Computed values

formula & case & theory & remark & substitutional C energy relative to the most stable C site there [eV] & interstitial C energy relative to the most stable C site there [eV] \\
\hline
bulk diffusion of C in fcc Rh & - & r2SCAN meta-GGA & this method missed its lab check & 1.31 & 0.00 \\
C diffusion along the coincidence interface of Rh(111) with β-Si3N4(0001) & matched at 25:3 surface cells, rotated by 30°, Si3N4 strained by 2% and 2% & r2SCAN meta-GGA & this method missed its lab check; an idealized interface & 0.41 & 0.00 \\
C diffusion along the symmetrical [1-10] tilt boundary (Σ = 3, (112) boundary plane) in body-centred cubic W & - & DFT (PBEsol) & the same calculation in r2SCAN missed its lab check & 2.49 & 0.00 \\
C diffusion in bulk bcc Mo & - & RPBE & the same calculation in r2SCAN missed its lab check & 1.24 & 0.00 \\